Calculations on NaCeP₂Se₆ (P2₁/c, #14) with RPBE yield a lattice constant a of 13.063 Å, a lattice constant b of 7.962 Å, a lattice constant c of 12.044 Å and a cell angle β of 113.85 degrees.
Calculations on gamma-CuI (F-43m) with r2SCAN+D3 yield a formation energy of -0.15 eV per atom. In experiments on it, the formation enthalpy is -67.8 kJ/mol, or -0.351 eV/atom (marshite, 298 K).
With PBE0, we obtain for TaMn2 (P63/mmc) a spin moment of Ta of 0.19 μB and a spin moment of Mn of 3.89 μB.
Calculations on rutile MgF₂ (P4₂/mnm, #136) with rev-vdW-DF2 yield a formation energy of -3.68 eV per atom. In experiments on MgF2 (P42/mnm), the formation enthalpy is -1124.2 kJ/mol (sellaite, 298.15 K).